Simulation summary

[DFT (r2SCAN)] Sr2Pd3CuGe4 [P-4m2]: shortest Cu–Ge distance = 2.51 Å, shortest Pd–Ge distance = 2.51 Å, shortest Sr–Pd distance = 3.34 Å
[DFT (r2SCAN)] TaRh3 [R-3m]: average Bader charge of Ta = 1.58 e, average Bader charge of Rh = -0.53 e
[hybrid DFT (HSE06)] SrZrF6 [Cmme]: calculated band gap = 8.7 eV
[r²SCAN+rVV10 shifted to the HSE06 gap] BaGeS2 [Pmc21]: refractive index along the a axis at 589 nm = 4.08, refractive index for 589 nm light polarised parallel to the b-axis = 3.01, refractive index along the c axis at 589 nm = 2.79
[DFT (r2SCAN)] BaAg6Sb2 [P4/mmm]: occupation n_5p per Ba atom = 6.0, band center ε_5p − EF of occupied Ba states = -14.13 eV, occupation n_4d per Ag atom = 9.9, band center ε_4d − EF of occupied Ag states = -4.78 eV, occupation n_5s per Sb atom = 1.8, band center ε_5s − EF of occupied Sb states = -9.36 eV
[hybrid DFT (HSE06)] C8H8N18O8 [P-1]: calculated band gap = 2.9 eV
[DFT (r2SCAN)] Sc6Fe2Ga [Immm]: average Bader volume of Sc = 15.0 Å³, average Bader volume of Fe = 27.4 Å³, average Bader volume of Ga = 36.0 Å³
[DFT (r2SCAN)] La12Ru2Pt5 [C2/m]: Fermi-level density of states = 0.86 per eV per atom
[DFT (r2SCAN)] SrPdCr2O8 [P-3]: Sr-site Vzz = -8.93 ×10²¹ V/m², asymmetry parameter of the electric field gradient at Sr = 0.00, Sr quadrupolar coupling magnitude = 65.9 MHz, frequency of the uppermost Sr NQR line = 11.0 MHz, Cr-site Vzz = 2.22 ×10²¹ V/m², asymmetry parameter of the electric field gradient at Cr = 0.00
[r²SCAN+rVV10 shifted to the HSE06 gap] K2AlP2S7 [C2/m]: long-wavelength index of refraction = 2.12, electronic contribution to the dielectric constant = 4.50, n at 589 nm = 2.20, optical birefringence (λ → ∞) = 0.183, refractive-index anisotropy at 589 nm = 0.213, Abbe number = 20
[r²SCAN+rVV10] C12H12Cl3FN4O3S [P1]: me* at 8° from [11−1] = 4.3 m_0, me* at 13° from [1−10] = 14 m_0, me* at 13° from [111] = 18 m_0
[DFT (r2SCAN)] Ni5GeB [P4/mmm]: ε″ (interband, 0.5 eV) = 60, ε″ (interband, 0.75 eV) = 44, ε″ (interband, 1 eV) = 53, ε″ (interband, 1.25 eV) = 40, ε″ (interband, 1.5 eV) = 37, ε″ (interband, 2 eV) = 25